bare β-Ga₂O₃ (010) surface, surface Ga atom (bonded to 3 O, and to Cl of the adsorbate; 0.1 Å below the adsorbate-free surface's top heavy atom) beside reacted Cl2 (split into Cl (on O) and Cl (on Ga)), coverage 0.73 per nm² | PBEsol ΔSCF on r2SCAN+rVV10 geometries (remark: its lab check passed, but had no case like this; the surface is metastable, as it has a lower form; other products may be lower) | Ga 2p3/2 core-level shift with respect to the substrate line: 0.22 eV